First-principles data

- Ta5Ni4P4 (I4/m): r2SCAN root mean square atomic displacement (Ta, ∥ c, 298 K) 0.057 Å, rms vibrational amplitude of tantalum in a direction perpendicular to c at 298 K 0.052 Å, root mean square atomic displacement (Ni, ∥ c, 298 K) 0.062 Å, rms vibrational amplitude of nickel in a direction perpendicular to c at 298 K 0.068 Å, root mean square atomic displacement (P, ∥ c, 298 K) 0.055 Å, rms vibrational amplitude of phosphorus in a direction perpendicular to c at 298 K 0.060 Å
- tetragonal K3Mn2Cl7 (I4/mmm): r2SCAN+U+rVV10 energy above hull (E_hull) 19 meV atom⁻¹, calculated density 2.50 g/cm^3; vs measured: density = 2.47 g/cm³ (K3Mn2Cl7 type, tetragonal, X-ray density)
- orthorhombic CuCNH2S2 (P212121): r2SCAN maximum Pockels coefficient r_max 1.26 pm/V, maximum electro-optic figure of merit n³r 13.0 pm/V, max. EO figure of merit n³r/ε_r (ε_r parallel to the field) 1.76 pm/V
- monoclinic MgFeGe2O6 (C2/c): r2SCAN+U F_vib including zero-point energy at 50 K 74 meV atom⁻¹, F_vib including zero-point energy at 100 K 73 meV atom⁻¹, F_vib including zero-point energy at 200 K 65 meV atom⁻¹, F_vib including zero-point energy at 298 K 51 meV atom⁻¹, F_vib including zero-point energy at 600 K -27 meV atom⁻¹, F_vib including zero-point energy at 1000 K -185 meV atom⁻¹
- La3Ni2O7 (Cmcm), at 300 K: r2SCAN+U median free path ℓ of the phonons that carry heat 2.0 nm, median group speed of heat-conducting phonon modes 2.7 km/s, median lifetime of the phonons responsible for heat conduction 1.0 ps
- orthorhombic YNiIn2 (Cmcm): r2SCAN dimensionless electron–phonon coupling (EPC) strength λ 0.26, proportion of the total e-ph coupling strength λ carried by the three lowest-lying branches 21 %, superconducting transition temperature 0.00 K, superconducting Tc from anisotropic theory 0.00 K, phonon-enhanced Sommerfeld coefficient 4.8 mJ/(K² mol of formula units), spin-summed density of states at the Fermi energy 0.40 per eV per atom
- triclinic C4H8Li2O8 (P-1), free carriers (electrons): r2SCAN+SOC (remark: The electrons are so heavy that they may hop rather than move in bands, which the calculation assumes) Seebeck coefficient at room temperature and a carrier concentration of 1e+18 cm⁻³ -690 μV K⁻¹, Seebeck coefficient at room temperature and a carrier concentration of 1e+19 cm⁻³ -491 μV K⁻¹, Seebeck coefficient at room temperature and a carrier concentration of 1e+20 cm⁻³ -293 μV K⁻¹, Seebeck coefficient at room temperature and a carrier concentration of 1e+21 cm⁻³ -94 μV K⁻¹
- rhombohedral RbClO3 (R3m): r2SCAN highest polar LO phonon frequency 1021 cm⁻¹
- monoclinic Cu(C4H4N2)(SCN) (P21): r2SCAN+SOC intrinsic Seebeck coefficient at 900 K 805 μV K⁻¹
- orthorhombic Ca5Ga2Sb6 (Pbam), free carriers (electrons): HSE06+SOC Seebeck coefficient at room temperature and a carrier concentration of 1e+18 cm⁻³ -463 μV K⁻¹, Seebeck coefficient at room temperature and a carrier concentration of 1e+19 cm⁻³ -274 μV K⁻¹, Seebeck coefficient at room temperature and a carrier concentration of 1e+20 cm⁻³ -101 μV K⁻¹, Seebeck coefficient at room temperature and a carrier concentration of 1e+21 cm⁻³ -6 μV K⁻¹
- CuAu-ordered Ga2SbAs (P-4m2): r2SCAN+rVV10 and r2SCAN square of the largest thickness-shear coupling factor k 1.0 %, highest e_31,f under substrate clamping 0.27 C/m2, maximum energy harvesting figure of merit 0.5 GPa
- monoclinic Sc4GeTe4 (C2/m), T = 600 K: r2SCAN+rVV10 percentage ratio of third-order to harmonic forces under classical thermal sampling 26, percentage of the inverse lifetime of heat-carrying phonons due to four-phonon collisions 9, percentage contribution of tunneling to thermal conductivity 7
- orthorhombic In2SnO5 (Cmcm), p-type transport: HSE06+SOC Seebeck coefficient at 900 K and a carrier concentration of 1e+18 cm⁻³ 816 μV K⁻¹, Seebeck coefficient at 900 K and a carrier concentration of 1e+19 cm⁻³ 618 μV K⁻¹, Seebeck coefficient at 900 K and a carrier concentration of 1e+20 cm⁻³ 420 μV K⁻¹, Seebeck coefficient at 900 K and a carrier concentration of 1e+21 cm⁻³ 225 μV K⁻¹
- tetragonal Mg2TiO4, T = 300 K: r2SCAN κ_L 13 W m⁻¹ K⁻¹, k_L (no isotope scattering) 13 W m⁻¹ K⁻¹, lattice thermal conductivity at a grain size of 100 nm 6.5 W m⁻¹ K⁻¹, phonon thermal diffusivity D_ph 4.5 mm²/s, ρc_v 2.82 MJ/(m³ K), heat-capacity-weighted anharmonic linewidth-to-frequency ratio in percent 1.7
- orthorhombic NdCoSi2 (Cmcm): r2SCAN superconducting gap with the 4f electrons treated as nonmagnetic 0.37 meV, relative width of the SC gap distribution (4f moments ignored) 54 %, London penetration depth in the absence of 4f moments 57 nm, coherence length ξ neglecting 4f moments 190 nm, phonon-enhanced Sommerfeld coefficient 6.9 mJ/(K² mol of formula units), spin-summed density of states at the Fermi energy 0.46 per eV per atom
- monoclinic ordered Bi2Te1.5Se1.5 (Cm), T = 300 K: r2SCAN+rVV10 κ_L 1.6 W m⁻¹ K⁻¹, k_L (no isotope scattering) 1.6 W m⁻¹ K⁻¹, lattice thermal conductivity at a grain size of 100 nm 1.0 W m⁻¹ K⁻¹, phonon thermal diffusivity D_ph 1.2 mm²/s, ρc_v 1.27 MJ/(m³ K), heat-capacity-weighted anharmonic linewidth-to-frequency ratio in percent 3.6
- CaTa2O6 (C2/m): r2SCAN wavenumber of the most intense infrared band 559 cm⁻¹, integrated intensity of the strongest infrared absorption band 2355 km/mol, combined IR intensity of all vibrational modes 8886 km/mol, highest polar LO phonon frequency 890 cm⁻¹
- orthorhombic CaSiO3 (Imma): r2SCAN (remark: without LO-TO splitting) ω_max(Γ) 916 cm⁻¹
- triclinic Co2GeF8 (P-1): r2SCAN+U and HSE06 ε_s 6.3
- monoclinic La2AlN3 (C2/c): r2SCAN ω_max 888 cm⁻¹, highest zone-center longitudinal optical phonon frequency 888 cm⁻¹, ⟨ω_ph⟩ 326 cm⁻¹, Debye temperature from the mean phonon frequency 626 K, width of the widest forbidden frequency range between phonon bands 117 cm⁻¹, energy of zero-point lattice vibrations 60.7 meV atom⁻¹
- monoclinic CaSnI4 (C2/m): r2SCAN+rVV10 averaged Ca self-IFC 68 N/m, averaged Sn self-IFC 54 N/m, averaged I self-IFC 43 N/m
- tetragonal Ag4HfTe4 (I-42m), p-type transport: r2SCAN+SOC peak thermoelectric power factor per relaxation time at room temperature 7.4 ×10¹⁰ W/(m K² s), peak thermoelectric power factor per relaxation time at 600 K 20 ×10¹⁰ W/(m K² s), peak thermoelectric power factor per relaxation time at 900 K 29 ×10¹⁰ W/(m K² s)
- Pr4Bi3 (I-43d): r2SCAN+rVV10 √⟨u²⟩ per Cartesian component for Pr at 298 K 0.102 Å, √⟨u²⟩ per Cartesian component for Bi at 298 K 0.098 Å
- rhombohedral CsSmS2 (R-3m): r2SCAN+rVV10 ω_max 287 cm⁻¹, highest zone-center longitudinal optical phonon frequency 287 cm⁻¹, ⟨ω_ph⟩ 149 cm⁻¹, Debye temperature from the mean phonon frequency 285 K, width of the widest forbidden frequency range between phonon bands 25 cm⁻¹, energy of zero-point lattice vibrations 27.7 meV atom⁻¹